DFT results

compound & space group & system & functional & result \\
\hline
Ti4CN2 & No. 139 & same cell size and shape as Hf4CN2 & DFT-PBEsol & density of states within about 0.2 eV of the Fermi energy 0.728 states/eV per atom \\
HfPt2Cu & I4/mmm & - & PET-OMAD-S (machine-learned potential) & second-order elastic constant C44 103.3 GPa; Poisson's ratio (Voigt–Reuss–Hill average) 0.328; longitudinal wave velocity of the polycrystalline aggregate 4.285 km/s; isotropic aggregate V_S 2.168 km/s; Debye temperature (elastic) 292.2 K \\